Calculated properties

Calculations on one impact of a neutral 50 eV Ar atom on fluorinated m-HfO₂(-111) holding 18.3 F/nm², after 4.6/nm² exchanges of O for 2 F (incidence along the surface normal, lateral distance 0.85 Å to the F atom 2.1 Å below the top and 1.61 Å to the Hf atom 2.9 Å below the top, slab temperature 0 K, at peak projectile force) with r²SCAN molecular dynamics (remark: one trajectory, not a mean) yield a net force on the projectile of 35.8 eV/Å, a nearest-neighbour projectile–F separation d_NN of 1.49 Å, a projectile depth below the topmost host atom (negative if above) of 1.24 Å and a projectile kinetic energy E_k of 32.25 eV.